Simulation summary

Crystal; Symmetry; System; Functional; Remark; Result
rhenium; No. 194; interstitial F (F_i) diffusion, in the direction of most rapid transport, [001]; PBEsol + harmonic transition-state theory on rescaled r²SCAN geometries and vibrations; "not checked against measurements; most of the impurity would be trapped at vacancies, so a measured diffusivity would be lower; reaching this path from the most stable site may cost more"; "base-10 logarithm of the diffusivity D (m²/s) at 100 °C -18.0; base-10 logarithm of the diffusivity D (m²/s) at 400 °C -12.8; base-10 logarithm of the diffusivity D (m²/s) at 800 °C -10.5; diffusion Ea (local Arrhenius slope, 400 °C) 0.84 eV; log₁₀[D₀/(m² s⁻¹)] at 400 °C -6.5"
trinickel silicide; No. 221; interstitial Cl (Cl_i) diffusion; RPBE + harmonic transition-state theory on rescaled r²SCAN geometries and vibrations; "not checked against measurements; the small cell strains the interstitial, raising its energy; the small cell strains the saddle, raising its energy; most of the impurity would be trapped at vacancies, so a measured diffusivity would be lower; reaching this path from the most stable site may cost more"; "base-10 logarithm of the diffusivity D (m²/s) at 100 °C -8.9; base-10 logarithm of the diffusivity D (m²/s) at 400 °C -8.3; base-10 logarithm of the diffusivity D (m²/s) at 800 °C -8.0; diffusion Ea (local Arrhenius slope, 400 °C) 0.10 eV; log₁₀[D₀/(m² s⁻¹)] at 400 °C -7.5"
Ni2Al3; No. 164; interstitial C (C_i) diffusion, in the (001) plane, along the fastest axis; r²SCAN+rVV10 + harmonic transition-state theory on rescaled r²SCAN geometries and vibrations; not checked against measurements; "base-10 logarithm of the diffusivity D (m²/s) at 100 °C -13.6; base-10 logarithm of the diffusivity D (m²/s) at 400 °C -10.6; base-10 logarithm of the diffusivity D (m²/s) at 800 °C -9.3; log₁₀[D₀/(m² s⁻¹)] at 400 °C -7.0"
ditantalum nitride; No. 162; interstitial C (C_i) diffusion, ground state C_N with the N atom pushed out, slow axis [001]; RPBE + harmonic transition-state theory on rescaled r²SCAN geometries and vibrations; "not checked against measurements; the lowest interstitial has a host atom off its site, which may take a high barrier to reach; in the undisturbed crystal it would dissolve less, bind to vacancies more strongly and perhaps move faster; reaching this path from the most stable site may cost more"; "base-10 logarithm of the diffusivity D (m²/s) at 100 °C -54.1; base-10 logarithm of the diffusivity D (m²/s) at 400 °C -32.7; base-10 logarithm of the diffusivity D (m²/s) at 800 °C -22.9; diffusion Ea (local Arrhenius slope, 400 °C) 3.54 eV; log₁₀[D₀/(m² s⁻¹)] at 400 °C -6.2"
zirconium disilicide; No. 63; interstitial He (He_i) diffusion, along [010], the slowest diffusion direction; r²SCAN+rVV10 + harmonic transition-state theory on rescaled r²SCAN geometries and vibrations; "not checked against measurements; most of the impurity would be trapped at vacancies, so a measured diffusivity would be lower; reaching this path from the most stable site may cost more"; "base-10 logarithm of the diffusivity D (m²/s) at 100 °C -31.4; base-10 logarithm of the diffusivity D (m²/s) at 400 °C -19.8; base-10 logarithm of the diffusivity D (m²/s) at 800 °C -14.5; diffusion Ea (local Arrhenius slope, 400 °C) 1.92 eV; log₁₀[D₀/(m² s⁻¹)] at 400 °C -5.4"
titanium monosilicide; No. 62; interstitial Ar (Ar_i) diffusion, in the direction of most rapid transport, [010]; RPBE + harmonic transition-state theory on rescaled r²SCAN geometries and vibrations; "not checked against measurements; the small cell strains the interstitial, raising its energy; the small cell strains the saddle, raising its energy; the barrier for three-dimensional diffusion is at rougher settings; one hop wasn't confirmed by a DFT saddle, so a barrier may be higher; most of the impurity would be trapped at vacancies, so a measured diffusivity would be lower"; "base-10 logarithm of the diffusivity D (m²/s) at 100 °C -23.8; base-10 logarithm of the diffusivity D (m²/s) at 400 °C -16.0; base-10 logarithm of the diffusivity D (m²/s) at 800 °C -12.4; diffusion Ea (local Arrhenius slope, 400 °C) 1.30 eV; log₁₀[D₀/(m² s⁻¹)] at 400 °C -6.3"
Mo3Si; Pm-3n; C migration by the interstitial mechanism; RPBE + harmonic transition-state theory on rescaled r²SCAN geometries and vibrations; "not checked against measurements; most of the impurity would be trapped at vacancies, so a measured diffusivity would be lower"; "base-10 logarithm of the diffusivity D (m²/s) at 100 °C -10.6; base-10 logarithm of the diffusivity D (m²/s) at 400 °C -8.8; base-10 logarithm of the diffusivity D (m²/s) at 800 °C -8.1; diffusion Ea (local Arrhenius slope, 400 °C) 0.28 eV; log₁₀[D₀/(m² s⁻¹)] at 400 °C -6.7"
Ti2AlC; P63/mmc; P migration by the interstitial mechanism, in the fastest direction, within the (001) plane; r²SCAN + harmonic transition-state theory; "not checked against measurements; most of the impurity would be trapped at vacancies, so a measured diffusivity would be lower"; "base-10 logarithm of the diffusivity D (m²/s) at 100 °C -12.0; base-10 logarithm of the diffusivity D (m²/s) at 400 °C -9.4; base-10 logarithm of the diffusivity D (m²/s) at 800 °C -8.2; diffusion Ea (local Arrhenius slope, 400 °C) 0.43 eV; log₁₀[D₀/(m² s⁻¹)] at 400 °C -6.2"
Ta5N6; No. 193; interstitial F (F_i) diffusion, in the direction of most rapid transport, [001]; PBEsol + harmonic transition-state theory on rescaled r²SCAN geometries and vibrations; "not checked against measurements; the real crystal is probably full of vacancies, unlike this ideal one; one saddle of the network is mostly a move of host atoms, with an assumed prefactor; most of the impurity would be trapped at vacancies, so a measured diffusivity would be lower"; "base-10 logarithm of the diffusivity D (m²/s) at 100 °C -39.4; base-10 logarithm of the diffusivity D (m²/s) at 400 °C -24.9; base-10 logarithm of the diffusivity D (m²/s) at 800 °C -18.2; diffusion Ea (local Arrhenius slope, 400 °C) 2.41 eV; log₁₀[D₀/(m² s⁻¹)] at 400 °C -6.9"
cobalt disilicide; No. 225; interstitial O (O_i) diffusion; r²SCAN+rVV10 + harmonic transition-state theory on rescaled r²SCAN geometries and vibrations; "not checked against measurements; one saddle of the network is mostly a move of host atoms, with an assumed prefactor; one hop wasn't confirmed by a DFT saddle, so a barrier may be higher"; "base-10 logarithm of the diffusivity D (m²/s) at 100 °C -23.2; base-10 logarithm of the diffusivity D (m²/s) at 400 °C -16.0; base-10 logarithm of the diffusivity D (m²/s) at 800 °C -12.7; diffusion Ea (local Arrhenius slope, 400 °C) 1.20 eV; log₁₀[D₀/(m² s⁻¹)] at 400 °C -7.1"
niobium trialuminide; No. 139; interstitial P (P_i) diffusion, along [001], the slowest diffusion direction; PBEsol + harmonic transition-state theory on rescaled r²SCAN geometries and vibrations; "not checked against measurements; most of the impurity would be trapped at vacancies, so a measured diffusivity would be lower"; "base-10 logarithm of the diffusivity D (m²/s) at 100 °C -16.8; base-10 logarithm of the diffusivity D (m²/s) at 400 °C -11.8; base-10 logarithm of the diffusivity D (m²/s) at 800 °C -9.6; diffusion Ea (local Arrhenius slope, 400 °C) 0.81 eV; log₁₀[D₀/(m² s⁻¹)] at 400 °C -5.7"
vanadium carbide; No. 225; interstitial O (O_i) diffusion, in its equilibrium configuration O kicks out a host C atom and occupies its site; r²SCAN + harmonic transition-state theory; "not checked against measurements; run without spin, though r2SCAN would give the crystal moments; a lower path may have been missed; most of the impurity would be trapped at vacancies, so a measured diffusivity would be lower"; "base-10 logarithm of the diffusivity D (m²/s) at 100 °C -60.7; base-10 logarithm of the diffusivity D (m²/s) at 400 °C -36.8; base-10 logarithm of the diffusivity D (m²/s) at 800 °C -25.7; diffusion Ea (local Arrhenius slope, 400 °C) 3.97 eV; log₁₀[D₀/(m² s⁻¹)] at 400 °C -7.1"
Ni2Si; Pnma; B migration by the interstitial mechanism, in the fastest direction, along [010]; r²SCAN+rVV10 + harmonic transition-state theory on rescaled r²SCAN geometries and vibrations; "not checked against measurements; most of the impurity would be trapped at vacancies, so a measured diffusivity would be lower; reaching this path from the most stable site may cost more"; "base-10 logarithm of the diffusivity D (m²/s) at 100 °C -13.9; base-10 logarithm of the diffusivity D (m²/s) at 400 °C -10.7; base-10 logarithm of the diffusivity D (m²/s) at 800 °C -9.3; diffusion Ea (local Arrhenius slope, 400 °C) 0.52 eV; log₁₀[D₀/(m² s⁻¹)] at 400 °C -6.8"
Ru2Al3; I4/mmm; Br migration by the interstitial mechanism, in the slowest direction, along [001]; r²SCAN + harmonic transition-state theory; "not checked against measurements; the small cell strains the interstitial, raising its energy; the small cell strains the saddle, raising its energy; most of the impurity would be trapped at vacancies, so a measured diffusivity would be lower; reaching this path from the most stable site may cost more"; "base-10 logarithm of the diffusivity D (m²/s) at 100 °C -48.7; base-10 logarithm of the diffusivity D (m²/s) at 400 °C -29.5; base-10 logarithm of the diffusivity D (m²/s) at 800 °C -20.6; diffusion Ea (local Arrhenius slope, 400 °C) 3.18 eV; log₁₀[D₀/(m² s⁻¹)] at 400 °C -5.6"
ditungsten carbide; No. 162; interstitial Cl (Cl_i) diffusion, in the (001) plane, along the fastest axis; r²SCAN + harmonic transition-state theory; "not checked against measurements; the barrier for three-dimensional diffusion is at rougher settings; most of the impurity would be trapped at vacancies, so a measured diffusivity would be lower; reaching this path from the most stable site may cost more"; "base-10 logarithm of the diffusivity D (m²/s) at 100 °C -23.3; base-10 logarithm of the diffusivity D (m²/s) at 400 °C -15.8; base-10 logarithm of the diffusivity D (m²/s) at 800 °C -12.3; diffusion Ea (local Arrhenius slope, 400 °C) 1.25 eV; log₁₀[D₀/(m² s⁻¹)] at 400 °C -6.4"